{"compound": "gas-phase dissociation PbMe → Pb + CH3", "method": "r2SCAN-D4//ωB97X-D3(BJ)", "remark": "not checked against measurements; an atom's spin-orbit lowering may be too small", "bond dissociation energy at 0 K [eV]": 1.45}
{"compound": "amorphous In-Ga-Zn-O (In:Ga:Zn = 3:1:2)", "system": "O atom (of a hydroxyl; neighbours Zn at 1.97 Å (which has 5 O), In at 2.31 Å (5 O), In at 2.34 Å (5 O); H at 0.998 Å; 1.0 Å from the defect) at interstitial H (charge +1; as a hydroxyl; nearest metals Zn at 2.3 Å, Zn at 2.3 Å, In at 2.6 Å, In at 2.9 Å and In at 3.0 Å)", "method": "LAK on r2SCAN geometries", "remark": "such values missed their lab check; a learned potential made the glass; the sign means little, as η is near 1", "quadrupole coupling C_Q of ¹⁷O [MHz]": -4.78, "field-gradient asymmetry η": 1}
{"compound": "amorphous In-Ga mixed oxide with a molar In-to-Ga ratio of 1:1", "system": "Ga atom (with a share of the trapped electrons; neighbours O at 1.90, 1.90, 2.02 and 2.18 Å; nearest metal In at 2.65 Å; 1.71 Å from the defect) at an O vacancy holding one H (charge -1; as H on metal; the missing O was bonded to 1 In and 2 Ga; nearest metals In at 1.5 Å, Ga at 1.7 Å, Ga at 2.7 Å, Ga at 3.5 Å and In at 3.7 Å)", "method": "r2SCAN ΔSCF", "remark": "not checked against measurements; a learned potential made the glass; metals trap two of the electrons, and in HSE06 such forms are almost never as stable as charge +1; without the cell's charged background, about 0.2 eV higher per unit of positive charge", "core-level Ga 2p binding-energy shift (relative to its element's mean in the defect-free film) [eV]": -0.33}
{"compound": "an extra Ru atom in hydrogenated amorphous silicon, with 10% H", "system": "mean over cells' lowest sites", "method": "PBEsol on r2SCAN geometries", "remark": "not checked against measurements; a learned potential made the glass; an electronic state is unsure", "transition level above valence band (0/-1) [eV]": 0.65}